- aqueous [Zn(CN)(H2O)5]⁺, octahedral, singlet, ligand bound by 1 C; ligand, in any protonation state: cyanide: B3LYP-D4/C-PCM with 12 explicit outer waters mean zinc–ligand carbon bond length 2.090 Å, d_avg(Zn–OH₂) 2.191 Å, number of hydrogen bonds accepted from the solute by outer-shell water molecules 10, number of H-bonds accepted by the solute from the outer waters 7